First-principles data

* LaAuO (P4/nmm): HSE06 hybrid DFT calculated bandgap energy 0.38 eV